Computed values

PBEsol run on In₆CN₂ (No. 12) finished: lowest ω_opt(Γ) (< 0 if imaginary) = 76.53 cm^-1
PET-OMat-S (machine-learned potential) run on ordered CsZn₀.₅Cd₀.₅As (No. 115) finished: lowest ω_opt(Γ) (< 0 if imaginary) = 29.82 cm^-1